At the r²SCAN level, Ca3VO4 in P2/c shows a largest spin moment on one atom of 2.351 μB.
According to HSE06, H$_{4}$NiO$_{2}$Br$_{2}$ in C2/m has a largest spin moment on one atom of 1.682 μB.
At the BEEF-vdW level, CsRb3Ni2O4 in Amm2 shows a largest spin moment on one atom of 1.204 μB and an energy of mixing from Cs2NiO2 and Rb2NiO2 in the I4/mmm structure of 6.388 meV/atom.
According to WC, Sr$_{2}$CrTaO$_{6}$ in I4/m (remark: not the ground state) has a largest spin moment on one atom of 2.558 μB.
According to HSE06, NiAu2F8 in C2/m has a largest spin moment on one atom of 1.788 μB.
According to MVS, NaCeS$_{2}$ in R$\bar{3}$m (using the NaCeSe$_{2}$ cell parameters) has a largest spin moment on one atom of 1.110 μB.
According to vdW-DF2, SrRuTeO$_{6}$ in P312 (at p = 5 GPa) has a largest spin moment on one atom of 1.475 μB.
Measurements on NiO (Fm-3m) find an ordered moment of 2 μB (for Ni, bulk). At the PBEsol+SOC level, NiO in Cmcm shows a largest spin moment on one atom of 1.217 μB and a largest orbital moment on one atom, in size of 0.107 μB.
At the vdW-DF-cx level, CsOsF6 in R-3 (+3% uniaxial strain along [1-100], other dimensions held) shows a largest spin moment on one atom of 2.166 μB.
At the LDA level, NaMgCuF$_{6}$ in P312 shows a largest spin moment on one atom of 1.063 μB.
According to r²SCAN+D3(BJ)-ATM, Ba$_{2}$RuAlO$_{6}$ in Fm$\bar{3}$m (remark: not the ground state) has a largest spin moment on one atom of 1.684 μB.
According to HSE06, VCrPt$_{4}$ in Pmmm (remark: doubtful: the cells may be in different spin or electronic states, so their differences needn't come from the stated change) has a largest spin moment on one atom of 3.421 μB.